DFT results

| formula | case | functional | remark | result |
|---|---|---|---|---|
| Si0.5Ge0.5(100)-(2×1), with one H on each dimer atom | reaction Ge-H* + PH3 → Ge-PH2* + H2, 1.22 nm² cell | optB88-vdW//r2SCAN+rVV10 | r2SCAN+rVV10 missed its lab check on barriers; one random arrangement of the alloy | activation barrier (from the adsorbed state) 2.00 eV; transition-state energy (relative to the separated reactants) 1.72 eV |
| amorphous SiO2 terminated with free OH groups at 1.4 per nm² | etch step (*O)2SiF2 + HF(g) → (*O)SiF3 + *OH (HF breaking the Si-O back bond, with a neighbouring group of the surface as the proton's relay; once the site has reacted with 1 HF), central Si with r(Si–F) = 1.58, 1.58 Å and r(Si–O) = 1.59, 1.60 Å before reaction, scissile bond 1.60 Å, A_cell = 1.45 nm² | HSE06-D3(BJ)//r2SCAN+rVV10 | r2SCAN+rVV10 missed its lab check on barriers; one patch of a glass that a learned potential made; one site of one small amorphous model; other bonds change too; the surface is metastable, as it has a lower form | activation barrier (from the adsorbed state) 1.42 eV; transition-state energy (relative to the separated reactants) 1.03 eV; overall barrier (largest rise from any state to a later one) 1.42 eV |